Ga<sub>6</sub>Te<sub>5</sub>Se(10-13) surface (space group P-62m) by r2SCAN+rVV10 -> surface energy 0.59 J/m²
Ti11SiO24 (space group C2) by r2SCAN+U -> net moment 0.00 μB per atom
CsB<sub>3</sub>H (space group I4/mmm) by DFT (PBEsol) -> net moment 0.00 μB per atom
ZnBeS<sub>2</sub> (space group P4<sub>1</sub>2<sub>1</sub>2) by r2SCAN meta-GGA -> shear modulus 34 GPa, Young's modulus 89 GPa
PbS (space group Pnma) by HSE06+D3 -> energy of formation -0.59 eV per atom [experimental value: PbS (Fm-3m): formation enthalpy -100.4 kJ/mol (298 K)]
ScRhO<sub>3</sub> (space group R32) by r2SCAN meta-GGA -> shear modulus 85 GPa, Young's modulus 225 GPa
Cu4Al3 (space group R-3) by r2SCAN meta-GGA -> computed band gap 0.00 eV [experimental value: Cu4Al3 (monoclinic): band gap 0 eV (metallic, no gap)]
ordered ZnSe<sub>0.875</sub>S<sub>0.125</sub> (space group F-43m) by HSE06 hybrid DFT -> computed band gap with spin-orbit coupling 2.34 eV
B2 TiRu (space group Pm-3m), dilute W solute by r2SCAN meta-GGA -> heat of solution of W on Ti's site 0.28 eV, heat of solution of W on Ti's site at saturation 0.34 eV, change of volume by one atom of W on Ti's site 0.8 Å³, binding energy of W on Ti's site with a vacancy 0.42 eV
NiIn<sub>3</sub> (space group Pnma) by r2SCAN meta-GGA -> net moment 0.00 μB per atom
CoNi<sub>3</sub>Si<sub>4</sub> (space group R3) by r2SCAN meta-GGA -> bulk modulus 220 GPa
ZnAlPSe (space group R3m) by derived from HSE06, and from the study of doping limits (r2SCAN+rVV10, against HSE06's band edges) -> span between the two doping limits 1.65 eV